Simulation summary

Q: What does r²SCAN give for the Sc-Zr-Ga compound Sc2ZrGa9 (No. 123)?
A: The interband ε2 (0.5 eV) is 73, the interband ε2 (0.75 eV) is 29, the interband ε2 (1 eV) is 21, the interband ε2 (1.25 eV) is 22, the interband ε2 (1.5 eV) is 28 and the interband ε2 (2 eV) is 31.